Simulation summary

| Formula | Symmetry | Method | Remark | Formation energy per atom [eV atom⁻¹] |
|---|---|---|---|---|
| orthorhombic WCo2SiGe | Cmcm, orthorhombic | BEEF-vdW | - | 0.11 |
| magnesium scandium selenide spinel | - | r2SCAN | - | -1.84 |
| trigonal GaZnAg | P3m1, trigonal | r2SCAN | - | 0.04 |
| tetragonal Al10CuPtW4 | I4/mmm, tetragonal | MACE-MPA-0 (machine-learned potential) | - | -0.13 |
| K2AcBiTe4 | P2/m | r2SCAN | - | -1.24 |
| tetragonal InCuPt2 | I4/mmm, tetragonal | BLYP | doubtful: it includes the strain energy of another functional's geometry | -0.26 |
| orthorhombic Pb4BaTe5 | Immm, orthorhombic | r2SCAN | - | -0.81 |
| cubic InTa4Se4S4 | F-43m, cubic | PBEsol | - | -0.90 |
| orthorhombic AgZnSr8 | Cmmm, orthorhombic | r2SCAN | - | -0.07 |
| Ni8Cu3 | C2/m | r2SCAN | doubtful: it includes the strain energy of another functional's geometry | 0.05 |
| hexagonal Hf3GeN2 | P63/mmc, hexagonal | HSE06 | - | -1.34 |
| rhombohedral LaBaNO | R3m, rhombohedral | vdW-DF | doubtful: it includes the strain energy of another functional's geometry | -2.21 |
| trigonal Ga2VNb3C2 | P3m1, trigonal | HSE06 | doubtful: it includes the strain energy of another functional's geometry | -0.64 |
| tetragonal Al8PtNiCo4Ru2 | I4/mmm, tetragonal | HSE06 | - | -0.69 |
| orthorhombic SnGe3Te4 | Cmc21, orthorhombic | r2SCAN+rVV10 | doubtful: it includes the strain energy of another functional's geometry | -0.06 |
| triclinic HgCdMg2Te2Se2 | P1, triclinic | r2SCAN | - | -0.84 |